{"compound": "ordered SrAg₃Ga₀.₅Al₀.₅", "space_group": "C2/m, No. 12", "method": "DFT (r2SCAN)", "width of the energy range where the principal components of Re ε differ in sign [eV]": 0.00, "mean ε2 over 800–2500 nm (interband only, no Drude term)": 47}
{"compound": "Y5In4Al", "space_group": "P4/mmm", "method": "DFT (r2SCAN)", "width of the energy range where the principal components of Re ε differ in sign [eV]": 0.00, "mean ε2 over 800–2500 nm (interband only, no Drude term)": 30}
{"compound": "Ca₂Pt₄Ge₃As", "space_group": "P4̄m2, No. 115", "method": "DFT (r2SCAN)", "width of the energy range where the principal components of Re ε differ in sign [eV]": 0.00, "mean ε2 over 800–2500 nm (interband only, no Drude term)": 38}
{"compound": "MgIrIn₄ intermetallic", "space_group": "Pmma, No. 51", "method": "DFT (r2SCAN)", "width of the energy range where the principal components of Re ε differ in sign [eV]": 0.00, "mean ε2 over 800–2500 nm (interband only, no Drude term)": 32}
{"compound": "MgRu₂Ga₂ intermetallic", "space_group": "P4/mbm, No. 127", "method": "DFT (r2SCAN)", "width of the energy range where the principal components of Re ε differ in sign [eV]": 0.00, "mean ε2 over 800–2500 nm (interband only, no Drude term)": 37}
{"compound": "Mg₇Ga₂ intermetallic", "space_group": "P3̄1m, No. 162", "method": "DFT (r2SCAN)", "width of the energy range where the principal components of Re ε differ in sign [eV]": 0.00, "mean ε2 over 800–2500 nm (interband only, no Drude term)": 76}
{"compound": "Ag₅Sn₃ intermetallic", "space_group": "Cmcm, No. 63", "method": "DFT (r2SCAN)", "width of the energy range where the principal components of Re ε differ in sign [eV]": 0.00, "mean ε2 over 800–2500 nm (interband only, no Drude term)": 67}
{"compound": "HfBi4", "space_group": "P4/mcc", "method": "r2SCAN+rVV10", "width of the energy range where the principal components of Re ε differ in sign [eV]": 0.00, "mean ε2 over 800–2500 nm (interband only, no Drude term)": 41}
{"compound": "magnesium nickel phosphide MgNiP", "space_group": "Pnma, No. 62", "method": "DFT (r2SCAN)", "width of the energy range where the principal components of Re ε differ in sign [eV]": 0.02, "mean ε2 over 800–2500 nm (interband only, no Drude term)": 18}
{"compound": "SrCa₂Zn₄ intermetallic", "space_group": "Immm, No. 71", "method": "DFT (r2SCAN)", "width of the energy range where the principal components of Re ε differ in sign [eV]": 0.00, "mean ε2 over 800–2500 nm (interband only, no Drude term)": 28}
{"compound": "Mg₆Ag₅Zn intermetallic", "space_group": "P2/m, No. 10", "method": "DFT (r2SCAN)", "width of the energy range where the principal components of Re ε differ in sign [eV]": 0.00, "mean ε2 over 800–2500 nm (interband only, no Drude term)": 23}
{"compound": "Sc4MgRhIr2", "space_group": "R-3m", "method": "DFT (r2SCAN)", "width of the energy range where the principal components of Re ε differ in sign [eV]": 0.00, "mean ε2 over 800–2500 nm (interband only, no Drude term)": 35}